Q: What does HISS give for Sr2AgGa(010) surface (Amm2) (6.8 Å film)?
A: The theoretical band gap is 0.00 eV.

Q: What does hybrid DFT (HSE06) give for Si substituting for Al (next to 1 Ag, 6 Al and 5 Cu) in Ag3Cu2Al5 (Cm) (1 in 15)?
A: The substitution energy E_sub is 0.80 eV.

Task: estimate the DFT (PBEsol) result for Mn substituting for Cu in L12 AuCu3 (Pm-3m) (1 in 24).
Answer: D(E) averaged from about 0.4 eV below to about 0.4 eV above EF 0.330 states/eV per atom, spin polarization around the Fermi energy -9.68 %, net magnetic moment of the simulation cell (spin only) 3.901 Bohr magnetons and maximum local spin moment 3.750 Bohr magnetons

Q: What does DFT (PBEsol) give for Sc6Ir5Pt(010) surface (Cmmm) (13.3 Å film)?
A: The γ_surf is 2.10 J/m2.

Task: estimate the HSEsol result for Hg2Zn3Te5(010) surface (Cm) (8.8 Å film).
Answer: theoretical minimum direct band gap 1.912 eV

Q: What does DFT (PBEsol) give for the (100) surface of SrCo2Ga5 (Immm) (7.9 Å film)?
A: The workfunction is 4.01 eV.

Q: What does DFT (PBEsol) give for the (100) surface of RbAgInCl6 (C2) (13.8 Å film)?
A: The γ_surf is 0.11 J/m2.

Task: estimate the hybrid DFT (HSE06) result for a neutral N interstitial in HfCo2P2 (P-3m1) (30-atom cell, from the pure elements) (remark: doubtful: it includes the strain energy of another functional's geometry).
Answer: defect formation energy 1.16 eV

Task: estimate the WC result for a neutral silicon vacancy defect (VSi) (site 3 of 4) in Si4C (C2/m) (30-atom cell).
Answer: D(E) averaged from about 0.4 eV below to about 0.4 eV above EF 0.203 states/eV per atom

Q: What does DFT (r2SCAN) give for gallium on the tin site (GaSn) (site 2 of 3) in La2Ni3IrSn4 (C222) (1 in 12)?
A: The substitution energy E_sub is 0.02 eV.

Task: estimate the HISS result for Fr2AsOF5(100) surface (I4mm) (9.5 Å film).
Answer: theoretical minimum direct band gap 5.917 eV

Task: estimate the DFT (PBEsol) result for Cd6Se5Te (Pmm2).
Answer: theoretical maximum gap around the Fermi energy 0.262 eV and theoretical ε(lowest unoccupied) − ε(highest occupied) 0.262 eV

Task: estimate the DFT (PBEsol) result for Co6HfTi2Si6 (Fmmm).
Answer: E_form -0.74 eV atom⁻¹

Q: What does r²SCAN+rVV10 give for the (001) surface of Y4PdNi (C2/c) (5.1 Å film)?
A: The D(E) averaged from about 0.2 eV below to about 0.2 eV above EF is 0.974 states/eV per atom.

Task: estimate the r²SCAN+SOC result for a neutral palladium vacancy defect (VPd) in MgPt6Pd (Fm-3m) (32-atom cell).
Answer: D(E) averaged from about 0.4 eV below to about 0.4 eV above EF 0.920 states/eV per atom

Task: estimate the PET-OMat-S (machine-learned potential) result for Co4Ni2Al9 (R3).
Answer: transverse acoustic velocity vT in polycrystalline form 3.979 km s⁻¹ and Debye temperature from elastic wave velocities 550.2 K

Q: What does DFT (PBEsol) give for a neutral La interstitial in LaFeAl11 (P-1) (26-atom cell, from the pure elements)?
A: The defect formation energy is 3.97 eV.

Task: estimate the DFT (PBEsol) result for silver on the copper site (AgCu) in L21 HfCu2Al (1 in 16).
Answer: D(E) averaged from about 0.4 eV below to about 0.4 eV above EF 0.299 states/eV per atom

Task: estimate the MACE-MPA-0+D3(BJ) (machine-learned potential) result for InGa3S4 (Cm).
Answer: E_form -0.68 eV atom⁻¹

Q: What does PET-MAD-S 1.6 (machine-learned potential) give for MoWSb3 (Cm)?
A: The GH is 60.85 GPa, the Young's modulus (Voigt–Reuss–Hill average) is 150.6 GPa, the maximum phonon frequency at Γ (simulation cell) is 262.7 cm-1, the mixing energy relative to Mo2Sb3 and W2Sb3 in the C2/m structure is 2.212 meV per atom, the Poisson's ratio (Voigt–Reuss–Hill average) is 0.237 and the vL (polycrystal) is 4.198 km s⁻¹.

Task: estimate the DFT (PBEsol) result for the (001) surface of VPd (P4/nmm) (5.9 Å film).
Answer: γ_surf 1.89 J/m2

Q: What does r²SCAN+rVV10 give for MoRh2Zn(110) surface (P4/mmm) (7.9 Å film) (remark: doubtful: it includes the strain energy of another functional's geometry)?
A: The γ_surf is 2.75 J/m2.

Task: estimate the PBE0 result for Ge3Si3N8 (Cc).
Answer: theoretical maximum gap around the Fermi energy 5.690 eV and theoretical ε(lowest unoccupied) − ε(highest occupied) 5.690 eV

Q: What does DFT (PBEsol) give for cobalt on the nickel site (CoNi) (next to 1 Pt and 7 Si) in PtNi3Si5 (P3m1) (1 in 12)?
A: The substitution energy E_sub is -0.20 eV.